We ran PET-MAD-S 1.6 (machine-learned potential) on the (001) surface of SrGeF6 [Fm-3m] (12.6 Å film) and found that its surface energy is 0.4 J/m2.
When a (0001) slab of Au₆GeBi₂ [P3̄m1] (17.4 Å slab) is calculated with LDA (remark: doubtful: it includes the strain energy of another functional's geometry), the surface energy is 0.9 J/m2.